According to GW (G0W0 from PBEsol), antifluorite K2Se (Fm-3m) (lattice parameters set to K2S values) has a calculated band gap Eg of 4.01 eV. At the GW (G0W0 from PBE) level, indium gallium aluminum nitride (InGaAlN3) (P3m1) (-2.4% isotropic strain within the (0001) plane) shows a calculated band gap Eg of 1.59 eV. At the GW (G0W0 from PBE) level, antifluorite Rb2S (Fm-3m) (at p = 4 GPa) shows a calculated band gap Eg of 3.92 eV. As measured, unstrained Li3Sb (β, Fm-3m) has a band gap of 1.25 eV. According to GW (G0W0 from PBEsol), cubic Li3Sb (uniaxially strained by -0.8% along [110]) has a calculated band gap Eg of 1.26 eV.